Computed values

Formula & Space group & Method & Bulk modulus B$_{0}$ [GPa] & observed \\
\hline
tetragonal ordered TaGe$_{0.5}$Si$_{1.5}$ & P4mm, tetragonal & HSE06 hybrid DFT & 188 & - \\
Mg2CdZnS4 & Cm & SevenNet-0 (machine-learned potential) & 56 & - \\
cubic SrLaCuGa & F$\bar{4}$3m, cubic & HSE06 hybrid DFT & 42 & - \\
RbK2OCl & P4/mbm & GGA-PBEsol & 21 & - \\
MnAlH6 & R-3 & PET-OMat-S (machine-learned potential) & 20 & - \\
CuGa2S4 & I-4 & MACE-MPA-0 (machine-learned potential) & 38 & - \\
monoclinic Ta$_{5}$VSn$_{6}$ & C2/m, monoclinic & PET-MAD-S 1.6 (machine-learned potential) & 117 & - \\
monoclinic ordered Zn$_{0.75}$Hg$_{0.25}$Se$_{0.5}$S$_{0.25}$Te$_{0.25}$ & Pm, monoclinic & Stillinger-Weber (force field) & 72 & - \\
MoAs2 & C2/m & r2SCAN meta-GGA & 150 & - \\
orthorhombic Pd$_{4}$ZnCuAl$_{2}$ & Cmmm, orthorhombic & HSE06 hybrid DFT & 161 & - \\
rhombohedral W$_{2}$GaC & R3m, rhombohedral & GGA-PBEsol & 217 & - \\
CuPdAu7 & P312 & GGA-PBEsol & 176 & - \\
Ta2ZrSi6 & C222 & PET-OMat-S (machine-learned potential) & 161 & - \\
orthorhombic PbCd$_{3}$Se$_{2}$Te$_{2}$ & Amm2, orthorhombic & PET-MAD-S 1.6 (machine-learned potential) & 35 & - \\
NbGe2 & I4/mmm & HSE06 hybrid DFT & 159 & - \\
monoclinic Ta$_{4}$ZrNbC$_{2}$N$_{4}$ & Cm, monoclinic & MACE-MPA-0 (machine-learned potential) & 256 & - \\
tetragonal AlTiTa & P4/nmm, tetragonal & GGA-PBEsol & 135 & - \\
Ni4HgSb & C2/m & HSE06 hybrid DFT & 156 & - \\
monoclinic BaSr$_{2}$Zn$_{3}$O$_{6}$ & C2, monoclinic & GGA-PBEsol & 97 & - \\
Cs2AgSb & Cmcm & GAM & 11 & - \\
orthorhombic TiTaRe$_{2}$ & Pmmm, orthorhombic & GGA-PBEsol & 274 & - \\
ilmenite cadmium metastannate & R$\bar{3}$, rhombohedral & GGA-PBEsol & 145 & CdSnO3 (phase not stated): bulk modulus = 185 GPa \\
rhombohedral In$_{2}$S$_{2}$Se & R$\bar{3}$m, rhombohedral & PET-OMat-S+D3(BJ) (machine-learned potential) & 40 & - \\
tetragonal NbRh$_{3}$Ga$_{2}$ & P4/mmm, tetragonal & PET-OMat-S (machine-learned potential) & 195 & - \\
tetragonal CaYSe$_{2}$ & P4/mmm, tetragonal & PET-OMAD-S (machine-learned potential) & 71 & - \\
monoclinic Zr$_{2}$Co$_{2}$FeNi & C2/m, monoclinic & EAM (force field) & 170 & - \\
monoclinic Al$_{2}$SSe$_{2}$ & Cm, monoclinic & GGA-PBEsol & 32 & - \\
Ti2Ru3P2 & R3m & PET-MAD-S 1.6 (machine-learned potential) & 195 & - \\
CdZn3Se3Te & Cm & Stillinger-Weber (force field) & 67 & - \\
RbSbTe2 & R-3m & GGA-PBEsol & 28 & - \\
GaAlBP3 & Imm2 & GGA-PBEsol & 104 & - \\
cubic MnAu$_{2}$Ga & Fm$\bar{3}$m, cubic & HSE06 hybrid DFT & 108 & - \\